Calculated properties

* cubic LiBe (Fd-3m, #227): DFT-r2SCAN lowest principal value of ρ_e-ph at room temperature from the r2SCAN functional 7.86 uOhm cm, maximum-to-minimum directional resistivity ratio from the r²SCAN functional 1.00, r2SCAN electron-phonon resistivity at 77 K in the Ziman approximation 0.37 uOhm cm, r2SCAN phonon-limited TCR at room temperature 0.457 % per K, Drude mean free time of electrons at room temperature from the r2SCAN functional 9.0 fs, r2SCAN plasma frequency 8.30 eV
* rhombohedral ScTa3S6 (R32, #155): DFT-HSE06 calculated direct band gap 1.14 eV, density ρ 6.86 g/cm3, energy above the convex hull of competing phases 26 meV per atom